compound & space group & theory & bulk modulus [GPa] & lab value \\
\hline
Bi$_{2}$TeO$_{6}$ & No. 150 & r2SCAN & 86 & - \\
ScTi$_{5}$N$_{3}$ & No. 74 & r2SCAN & 178 & - \\
Ti$_{3}$O & No. 163 & r2SCAN+rVV10 & 170 & - \\
PbHg$_{10}$Ge$_{4}$Te$_{20}$ & No. 82 & r2SCAN+rVV10 & 32 & - \\
Al$_{38}$VN$_{39}$ & No. 157 & r2SCAN & 210 & - \\
Sr$_{2}$TiSnN$_{4}$ & No. 82 & r2SCAN & 96 & - \\
RbGaSe2 & C2/c & r2SCAN & 26 & - \\
ZrMnGe & No. 129 & r2SCAN & 120 & - \\
Y$_{8}$SiTe$_{7}$Br$_{2}$ & No. 2 & r2SCAN+rVV10 & 47 & - \\
tetragonal BaNi$_{2}$As$_{2}$ & No. 139 & r2SCAN & 70 & - \\
SiTeS & No. 14 & r2SCAN+D4 & 17 & - \\
Ta$_{2}$Sb & No. 129 & r2SCAN & 59 & - \\
VOsIrZn & No. 216 & r2SCAN & 282 & - \\
Cu$_{2}$TiCl$_{6}$ & No. 2 & r2SCAN+rVV10 & 31 & - \\
BaPtSe$_{2}$ & No. 63 & r2SCAN+rVV10 & 40 & - \\
Nb & No. 62 & r2SCAN & 174 & Nb (Im-3m): bulk modulus 171 GPa (isothermal, K' fixed at ultrasonic value, high-pressure X-ray diffraction) \\